the asymmetric 70° grain boundary (1 -1 0)/(5 -1 -12) in C11b MoSi2 was studied in PBEsol + Landauer transport (remark: the same calculation in r2SCAN missed its lab check on pure metals' clean boundaries; sensitive to the cell, as the crystal has few channels), where its specific resistance (resistance × area) equals 12.0 fΩ m², its average reflection probability R for electrons incident from the (1 -1 0) grain equals 57.4 %, its average reflection probability R for electrons incident from the (5 -1 -12) grain equals 66.4 % and its conductance per area from the Landauer formula equals 0.05164 ×10¹⁵ S/m².